formula; space group; case; theory; remark; result
amorphous InGaZnO4 (cooled at 3 K/ps); -; Zn atom (bonded to 4 O at 1.97 to 1.99 Å), defect-free, quenched sample 8; LAK on r²SCAN geometries; "such values missed their lab check; a learned potential made the glass"; zinc-67 quadrupolar coupling C_Q -16.9 MHz
otherwise H-covered Si(001)-2×1; -; "band of the scissor of SiH2 bonded to two Si (one mode per cell) at the reacting site before the step Cl* + H* → HCl(g) (with one atom from each of two neighbouring top atoms that aren't dimerised (SiH-Cl and SiH-H); each site atom also has an outer H), 2.4 nm² cell"; DFT (PBEsol); not checked against measurements; infrared intensity I_⊥ (per cell, field perpendicular to the surface plane) 14 km/mol
beta-Si3N4; P63/m; Si on N's site next to a vacancy of N, charge +2, on the N site with 3 Si at 1.73 to 1.74 Å and the N site with 3 Si at 1.73 Å; r2SCAN meta-GGA; leaves out electrons in basins with no nucleus; "Bader atomic charge at a single Si site (distance to defect centre: 3.7 Å) 3.05 e; Bader atomic charge at a single N site (distance to defect centre: 3.8 Å) -2.31 e; Bader atomic charge at a single N site (distance to defect centre: 4.1 Å) -2.31 e; Bader atomic charge at a single N site (distance to defect centre: 5.6 Å) -2.34 e"
the reaction CH3CH* → CH2CH* + H* on Mo(110); -; -; r²SCAN+rVV10//rev-vdW-DF2; the same calculation in rev-vdW-DF2 missed its lab check; activation energy (E_a) relative to the adsorbed reactant state 0.21 eV
InAs:O (F-43m, [O] = 1.1×10²¹ cm⁻³, 6.25% of the As sublattice); -; periodic array of neutral dopants, at the undoped r2SCAN+rVV10 lattice; r2SCAN meta-GGA; not checked against measurements; "mean normal strain (ε_xx + ε_yy + ε_zz)/3 on freeing the cell -0.889 %; dopant lattice expansion coefficient β = (Δa/a)/N -8.00 Å³; calculated bandgap shift caused solely by the dopants' lattice strain 0.147 eV"
α-alumina; R3̄c, No. 167; O monovacancy complexed with interstitial H, charge +1, C2 symmetry, local vibrational mode: the 2nd highest of 3; HSE06 at r²SCAN's lattice; the H fills the vacancy; vibrational frequency in the harmonic approximation 1136 cm^-1
SiCl₂* on Si-terminated C54-TiSi₂(111) precovered with 8.8 Si*/nm²; -; 1.36 nm² cell; r²SCAN+rVV10//rev-vdW-DF2; the same calculation in rev-vdW-DF2 missed its lab check on clean surfaces; "energy of adsorption (negative = exothermic) -2.24 eV; coverage-induced change in adsorption energy from the clean surface (positive if weaker) -0.03 eV"
GaSb(110) surface without adsorbates; -; reaction Si (adatom) + Ga (top layer) → Si (top layer) + Ga (adatom) (an adatom's exchange into the top layer), 1.58 nm² cell; r²SCAN+rVV10; -; "zero-point correction to the activation barrier (from an intermediate) -0.02 eV; zero-point vibrational contribution to the energy of reaction 0.01 eV"
substitutional fluorine impurity (F_O) in amorphous In-Ga-Zn-O of composition In:Ga:Zn = 1:1:2; -; at an O site originally bonded to Ga at 1.92 Å, Zn at 1.94 Å, Zn at 2.03 Å, In at 2.20 Å; HISS; "a learned potential made the glass; not checked against measurements; one site in one model"; "ΔE_rxn of O vacancy filling (½F₂ reference, charge 0 → +1, E_F = E_C, negative when favored) -4.64 eV; ΔE_rxn of O vacancy filling (½F₂ reference, charge +2 → +1, E_F = E_C, negative when favored) -5.14 eV"
bare W(110); -; "reaction Mo(NtBu)2(NMe2)2 → Mo(NtBu)2(NMe2)* + NMe2* (Mo(NtBu)2(NMe2)2 = bis(tert-butylimido)bis(dimethylamido)molybdenum) at a full inhibitor layer of bis(dimethylamino)dimethylsilane (bound by SiMe2(NMe2)2 → SiC4H12N* + C2H6N*; 1.3 per nm²), 1.48 nm² cell"; r²SCAN+rVV10; "not checked against measurements; the inhibitors move aside, over an unknown barrier"; "transition-state energy relative to the separated reactants 2.42 eV; ΔE‡ (from the adsorbed state) 3.20 eV; ΔE_TS, inhibited minus uninhibited surface, each at its best site 7.86 eV"
gas-phase dissociative electron attachment e⁻ + MoO(Me-amd)2 → Mo(Me-amd)2⁻ (rearranged) + O; -; Me-amd: N,N'-dimethylacetamidinato; ωB97M-V//ωB97X-D3(BJ); not checked against measurements; 0 K thermochemical threshold energy 7.76 eV
CF₄ on 4H-polytype SiC(0001) whose top Si atoms each carry one H; -; coverage 1.02 per nm², intact; r²SCAN+rVV10; not checked against measurements; adsorption energy, defined as E(adsorbate/surface) − E(surface) − E(free adsorbate) -0.14 eV